- As5 Ga8 P3 (R3m): MS0 theoretical largest energy gap near the Fermi level 1.262 eV, theoretical energy gap between occupied and unoccupied states 1.262 eV
- C14 TiZn2(10-10) surface (P6_3/mmc), d_slab = 13.0 Å: DFT (PBEsol) average nearest-neighbour interatomic distance 2.565 Å, height difference between the highest and lowest nuclei in the film 11.89 Å, minimum nearest-neighbour distance 2.379 Å
- Rb1 Sc1 Te2 (R-3m): HSE06 hybrid DFT theoretical direct gap E_g,dir 2.281 eV
- Zr4TiZn (P4/mmm), (110) surface, 6.5 Å film: DFT-LDA (remark: doubtful: it includes the strain energy of another functional's geometry) specific surface energy 1.89 J m⁻²
- TaNb2WC4 (R3m): PET-OMat-S (machine-learned potential) (remark: without LO-TO splitting) top zone-centre optical mode 662 cm-1
- ZrFe4P2 (P42/mnm), As substituting for P, 1 in 8: MGGAC DOS within ~0.4 eV of E_F 0.611 states/eV per atom, spin polarization ratio near the Fermi energy -32.06 %, total magnetization of the cell 35.57 μB, max. atomic spin moment m_s 2.353 μB
- ZrHf2SeS5 (Cm): r2SCAN+D3(BJ) (remark: doubtful) electron effective mass m* 0.63 m_e
- P4 Rh6 Yb1 (P3): r2SCAN meta-GGA (remark: doubtful) DOS within ~0.4 eV of E_F 1.628 states/eV per atom
- Al1 Ti4(100) surface (Imma), d_slab = 6.6 Å: r2SCAN+D3(BJ) specific surface energy 2.44 J m⁻²
- GaBiO4 (Cmmm), (010) surface, 10.1 Å film: PBEsol+D3(BJ) E_vac − E_VBM 7.58 eV
- TaMoWReSe8 (Pmm2): DFT-LDA theoretical band-gap energy 0.00 eV
- MnP-type platinum monosilicide, Ag at the Si position, sublattice concentration 1/16: rev-vdW-DF2 DOS within ~0.4 eV of E_F 0.223 states/eV per atom
- hexagonal tantalum heminitride (P-31m), B at the N position (site 2 of 2), sublattice concentration 1/9: r2SCAN meta-GGA energy of substitution 1.30 eV
- Ag2 Na4 P1 Sb1 (Amm2), Si at the Sb position, sublattice concentration 1/4: AM05 total magnetization of the cell 0.919 μB, max. atomic spin moment m_s 0.125 μB
- C2 Nb3 (P4/mbm): DFT (PBEsol) ΔH_f -0.27 eV per atom
- BaYSe2F (P4/mmm): HSE06 hybrid DFT theoretical largest energy gap near the Fermi level 2.395 eV, theoretical energy gap between occupied and unoccupied states 2.395 eV
- Hf3 N6 Ta1 Zr2 (P3m1): r2SCAN+rVV10 DOS within ~0.4 eV of E_F 0.266 states/eV per atom
- Ta3 W5 (Im-3m), neutral W on the Ta site, 32-site supercell, μ_W at the W-rich limit: HSE06 hybrid DFT (remark: doubtful: it includes the strain energy of another functional's geometry) E_form -0.24 eV
- MgAu8Al2 (P-1): TM DOS within ~0.4 eV of E_F 0.246 states/eV per atom
- Ba1 Cl1 N3 (P2_1/m): r2SCAN meta-GGA ΔH_f -1.11 eV per atom
- C7 Mo2 Nb1 Ta4 (Cm): optB88-vdW DOS within ~0.4 eV of E_F 0.406 states/eV per atom
- In4 Sc4 Y5(101) surface (I4/m), d_slab = 13.2 Å: vdW-DF3-opt1 (remark: doubtful: it includes the strain energy of another functional's geometry) specific surface energy 1.36 J m⁻²
- Ac1 Br1 F1 I1 (R3m), two-dimensional (2D) nanosheet, 3L: r2SCAN+D3(BJ)+SOC (remark: doubtful) E_vac − E_VBM 6.43 eV
- MnFe2Ni3 (Amm2): DFT (PBEsol) magnetic moment 1.51 Bohr magnetons per atom
- Cu1 Fe3 Sc2(10-10) surface (P6_3/mmc), d_slab = 12.5 Å: DFT (PBEsol) DOS within ~0.2 eV of E_F 1.059 states/eV per atom, spin polarization ratio near the Fermi energy -27.82 %, max. atomic spin moment m_s 2.130 μB
- hexagonal indium zinc sulfide (P-3m1), As at the S position (site 1 of 4), sublattice concentration 1/24: DFT-LDA (remark: doubtful: the cells may differ in a second way, such as a distortion that only some of them made, so their differences needn't come from the stated change) total magnetization of the cell 0.404 μB, max. atomic spin moment m_s 0.091 μB
- Ir1 Mg4 Rh3(10-10) surface (R-3m), d_slab = 5.0 Å: r2SCAN meta-GGA DOS within ~0.2 eV of E_F 0.851 states/eV per atom
- Hg2ZnS3 (Cmc21), (100) surface, 12.1 Å film: r2SCAN+D3(BJ) E_vac − E_VBM 5.97 eV
- In1 Pd1 Ti2 (P4/mmm), neutral Pd vacancy, supercell size: 32 atoms, reference: pure elements: DFT (PBEsol) E_form 2.66 eV
- Ir2Co2PtAl5 (C2/m), neutral Pt-on-Ir antisite, 30-atom cell, from the pure elements: PET-MAD-S 1.6 (machine-learned potential) (remark: doubtful: it relaxed to a cell whose proportions differ from the given one's by over 8%) E_form 0.16 eV
- Bi2 S2 Se1(010) surface (Immm), d_slab = 8.3 Å: DFT (PBEsol) electron affinity 4.71 eV
- Al1 Ga5 N5 P1 (Cm), C at the N position (site 4 of 5), x_C = 10%: HSE06 hybrid DFT theoretical largest energy gap near the Fermi level 0.734 eV, theoretical energy gap between occupied and unoccupied states 0.000 eV